First-principles data

[DD-RSH-CAM] c-Si, Nb_Si center: displacement of Nb from the lattice site in charge state 0 = 0.28 Å
[r2SCAN] H interstitial near the o-HfO2(100)/a-Al2O3 interface, on the a-Al2O3 side, 3.5 Å from interface 1, bonds: 1 O at charge +1, 2 Al at charge -1 (remark: one site in one model; its depth differs with its charge; the same calculation in HSE06 missed its lab check): effective Hubbard correlation energy U of the defect at charge 0 = -3.12 eV
[r2SCAN] amorphous Ga-Zn oxide (Ga:Zn = 2:1), Ga atom (bonded to 5 O; to 4 O without the defect; 3.86 Å from the defect) at an O vacancy holding one H (charge +1; as H on metal; the missing O was bonded to 3 Ga; nearest metals Ga at 1.6 Å, Ga at 2.2 Å, Ga at 2.7 Å, Zn at 3.2 Å and Ga at 3.5 Å) (remark: not checked against measurements; a learned potential made the glass; without the cell's charged background, about 0.2 eV higher per unit of positive charge; with the core hole its sign may differ): initial-state Ga 1s core-level shift (CLS) from the mean Ga binding energy in the defect-free film = 0.04 eV, defect-induced initial-state shift in the Ga 1s binding energy of the same atom = -0.29 eV
[PBEsol] α-cristobalite SiO2(101) with 4.9 single silanols per nm², band of the bend of CH bonded to two C and Hf (mixed with the C-C stretch of CH bonded to two C and Hf; the highest in wavenumber of 5 such; 2 modes per cell) at the reacting site before the step O-Hf(C5H5)(OH)2* + H2O → O-Hf(OH)3* + CpH (earlier: HfCp(NMe2)3 binds at O-H and loses NMe2 as HNMe2, then H2O replaces the grafted group's NMe2 with OH, releasing HNMe2 (twice)), 1.6 nm² cell (remark: not checked against measurements; rough, from few k-points): per-cell infrared absorption intensity summed over x and y in the surface plane = 3.9 km/mol
[rev-vdW-DF2] NH2/NH3-terminated AlN(0001) (3:1 ratio, all surface Al atoms capped), band of the wag of NH2 bonded to Al (mixed with the rock of NH2 bonded to Al; Al-N stretch of NH2 bonded to Al; the highest in wavenumber of 4 such; one mode per cell), simulation cell of 1.0 nm² (remark: not checked against measurements; the slab has an unscreened polarization field): infrared band strength per cell for out-of-plane polarisation = 8.7 km/mol
[DD-PBE0 on r²SCAN geometries] Rh atom inserted into amorphous GeS2, net charge +1, Fermi energy at midgap, cell average over ground-state sites (remark: not checked against measurements; a learned potential made the glass; the guest binds to a flaw of the glass in some cells; the glass settled further in some cells): solution energy (atomic Rh reference) = -4.67 eV
[ωB97M-V//ωB97X-D3(BJ)] gaseous Pt(CO)(NCMe), name: (acetonitrile)(carbonyl)platinum (remark: not checked against measurements): adiabatic electron affinity (anion optimises to a rearranged structure) = 0.49 eV
[PBEsol (partly with r²SCAN force constants) + T-matrix] 4H-SiC, Mn_Si center, 4H, Si(k) site, charge state -2, 5 unpaired electrons (remark: not checked against measurements; the defect's scattering is probably a little low; a charged defect's resonance can depend on the cell's size; leaves out scattering by the defect's spin or reorientation): lowest phonon scattering resonance frequency (sharp or broad) from phase-shift analysis = 5.4 THz
[rev-vdW-DF2] reaction Al(iPr-amd)I2* → AlI2* + iPr-amd* on Al/Cu-terminated θ-CuAl2(101), iPr-amd: N,N'-diisopropylacetamidinate (remark: this method puts whole depositions too far uphill): energy change of the surface reaction, each species adsorbed on its own = 0.18 eV
[r²SCAN ΔSCF on r²SCAN+rVV10 geometries] hydroxylated α-Al2O3(1-102) substrate with 4.1 × 10¹⁴ terminal and 4.1 × 10¹⁴ bridging OH groups per cm², surface O atom (bonded to 2 H and Al; accepting an H bond from O, donating an H bond to O; 0.2 Å above the adsorbate-free surface's top heavy atom) beside reacted HBr (split into Br (on Al) and H (on O)), adsorbed at a surface density of 0.82 × 10¹⁴ per cm² (remark: its lab check passed, but had no case like this; other products may be lower): O 1s binding energy (referenced to the vacuum level of the adsorbate-free surface, calibrated to one measured line) = 538.93 eV, EB(O 1s) − EB(substrate O 1s) = 3.11 eV, initial-state part of BE(O 1s) − BE(substrate O 1s) = 1.92 eV, final-state (screening) contribution to the O 1s binding energy shift from the substrate line = 1.19 eV
[r²SCAN with semicore states] amorphous oxide of Ga and Zn in the atomic ratio 1:2, Ga atom (bonded to 4 O at 1.82 to 1.92 Å) (the lower in coupling of 2 such), no defects, quench #6 (remark: such values missed their lab check; a learned potential made the glass): ⁷¹Ga QCC (C_Q) = -15.6 MHz
[r2SCAN] zircon-type HfSiO4, Si_Hf-H_i complex, net charge +1 e: net Bader charge of one silicon atom located 1.3 Å from the centre of the defect = 3.20 e, net Bader charge of one oxygen atom located 1.6 Å from the centre of the defect = -1.59 e, net Bader charge of one oxygen atom located 1.7 Å from the centre of the defect = -1.50 e, Bader charge on a single O atom at 2.1 Å from the defect centre, the lower of 2 distinct values there = -1.55 e, Bader charge on a single O atom at 2.1 Å from the defect centre, the higher of 2 distinct values there = -1.49 e, net Bader charge of one oxygen atom located 2.3 Å from the centre of the defect = -1.59 e
[r2SCAN] β-Si3N4 in P63/m, O on N's site next to a vacancy of N, on the N site with 3 Si neighbours at a mean 1.73 Å and the N site with 3 Si neighbours at a mean 1.74 Å, net spin 1 μB at charge +1 and 0 μB at charge 0 (remark: one charge is never the lowest (negative U); such values missed their lab check): Franck–Condon shift dFC in charge state +1, from the geometry of charge state 0 = 0.93 eV, mean number of phonons emitted (Huang–Rhys factor) on relaxing in charge state +1 from the charge 0 geometry = 18, 1D effective phonon energy ħΩ, charge +1, +1/0 CCD = 46 meV, Franck–Condon shift dFC in charge state 0, from the geometry of charge state +1 = 1.07 eV, mean number of phonons emitted (Huang–Rhys factor) on relaxing in charge state 0 from the charge +1 geometry = 18, 1D effective phonon energy ħΩ, charge 0, +1/0 CCD = 52 meV
[DD-PBE0 on HSE06 geometries] hexagonal BN, Si_B-Va_N complex, at the measured lattice, charge -1, spin 1/2, about C2 symmetry, nucleus: N with 3 B at 1.40 to 1.44 Å, 2.76 Å from the atom with the most spin, mean of 2 alike: ¹⁴N isotropic hyperfine coupling constant = 2.81 MHz, dipolar hyperfine coupling T of ¹⁴N (A∥ = A_iso + 2T) = 1.29 MHz, e²Qq/h (¹⁴N) = 0.59 MHz, net spin within the atom's Voronoi cell = 0.018 electrons
[rev-vdW-DF2] adsorbed SiH2Cl2 on NiSi(111) (mixed Ni/Si termination, CO precoverage 8.6 nm⁻²), A = 1.16 nm² (remark: the surface itself rearranges): max. Cl-Si bond length (adsorbate) = 2.08 Å, intra-adsorbate Si–H bond length = 1.48 Å
[r2SCAN] amorphous oxide with a metal composition of In:Ga:Zn = 10:1:1, O atom (of a hydroxyl; neighbours In at 2.01 Å (which has 5 O), In at 2.16 Å (6 O), In at 2.49 Å (5 O); H at 1.043 Å; 1.04 Å from the defect) at interstitial H (charge +1; as a hydroxyl; nearest metals In at 2.5 Å, In at 2.6 Å, In at 2.6 Å, In at 2.7 Å and In at 3.2 Å) (remark: such values missed their lab check; a learned potential made the glass; the sign means little, as η is near 1): ¹⁷O quadrupolar coupling constant C_Q = -3.38 MHz, electric field gradient asymmetry parameter = 0.91